Simulation summary

With DFT-r2SCAN, we obtain for the (100) surface of CuAu-ordered In0.5Ga0.5Sb (P-4m2, #115) (remark: on the GaSb side of (100), O next to Ga, H to Sb) a H2O dissociation barrier starting from the gas-phase molecule at the r2SCAN level of 0.38 eV, a r2SCAN H2O* dissociation barrier of 1.03 eV, a H2O dissociation TS energy (r2SCAN) of 0.376 eV and a r2SCAN final-state (FS) energy of H2O split into neighbouring adsorbates of -0.23 eV. With DFT-r2SCAN, we obtain for AlGe (P-1, #2) a mean formation energy of a set of vacancies of 1.74 eV. With DFT-r2SCAN, we obtain for the (110) surface of MgCu4In (F-43m, #216) an E_surf of 1.39 J/m^2. Calculations on AlB2-type ScB2 with DFT-r2SCAN yield a D_calc of 3.67 g/cm³, an E_hull (compound itself excluded from the hull) of -463 meV atom⁻¹, an energy of cohesion of 6.37 eV per atom and a density of states at the Fermi level of 0.28 per eV per atom. Experiment gives it a density of 3.665 g/cm³ (AlB2 type, calculated from lattice constants, X-ray).